Computed values

alpha-quartz germanium dioxide (P3121), Ni-for-Ge substitution (Ni_Ge), 1 in 9
functional: r2SCAN+rVV10
net spin moment of the cell: 4 μB
largest spin moment on one atom: 2.094 μB

cadmium iodide (CdI2), S-for-I substitution (S_I) in a sheet, 1 in 24
functional: HSE06
ionization potential: 7.02 eV

monoclinic MoNb2W8 (C2/m)
functional: PET-MAD-S 1.6 (machine-learned potential)
bulk modulus: 205 GPa

tetragonal Au2GaLa2 (P4/mbm), Lu-for-La substitution (Lu_La), 1 in 12
functional: optPBE-vdW
density of states within about 0.4 eV of the Fermi level: 0.734 states/eV per atom

Ag3TeS3F (R3m)
functional: r²SCAN
lattice constant a: 7.576 Å
lattice constant c: 11.42 Å
density: 4.970 g/cm³
mean distance to the nearest neighbour: 2.359 Å
mean distance from S to its 4 nearest neighbours: 2.481 Å

tetragonal Al5Ir (I4/mcm), neutral Ir vacancy defect (Vac_Ir), 48-atom cell
functional: OFR2
density of states within about 0.4 eV of the Fermi level: 0.321 states/eV per atom

tetragonal NbRu6Ta2Ti3 (I4mm)
functional: optPBE-vdW
density of states within about 0.4 eV of the Fermi level: 1.152 states/eV per atom

AlB2N3, O-for-N substitution (O_N) in a sheet, 8.33% O
functional: HSE06
height between the outermost atoms: 0.000 Å
mean distance from the doped site to its 2 nearest neighbours: 1.488 Å
change in area per atom: -0.255 %

rhombohedral Ge9Si7 (R3m)
functional: r2SCAN+rVV10
calculated widest gap near the Fermi level: 0.543 eV
calculated gap between filled and empty levels: 0.543 eV

tetragonal AsP3Sb4Sc8 (I4/mmm)
functional: PBEsol
formation energy: -1.14 eV per atom

Ti2TaW2N5 (P3m1), C substituting for N (next to 3 Ta and 3 Ti), 1 in 20
functional: PET-MAD-S 1.6 (machine-learned potential)
substitution energy: 2.17 eV

tetragonal In3O4 (I41/amd), Sn-for-In substitution (Sn_In) (4-fold site), 1 in 12
functional: rSCAN
remark: doubtful: it includes the strain energy of another functional's geometry
substitution energy: 0.40 eV

orthorhombic Cu11NiPt4 (Fmmm), Au-for-Cu substitution (Au_Cu) (site 5 of 5), 1 in 22
functional: r²SCAN
density of states within about 0.4 eV of the Fermi level: 0.604 states/eV per atom

cubic GeRh2Zn (Fm-3m), neutral Ge vacancy defect (Vac_Ge), 32-atom cell
functional: OFR2
density of states within about 0.4 eV of the Fermi level: 0.267 states/eV per atom

Ta3NbW4 (Pmmm), neutral Ta vacancy (site 2 of 2), 32-atom cell, from the pure elements
functional: HSE06
remark: doubtful: it includes the strain energy of another functional's geometry
formation energy: 5.48 eV

orthorhombic AuNi5 (Cmmm)
functional: r²SCAN
density of states within about 0.4 eV of the Fermi level: 1.111 states/eV per atom
spin polarisation near the Fermi level: -72.91 %
largest spin moment on one atom: 0.786 μB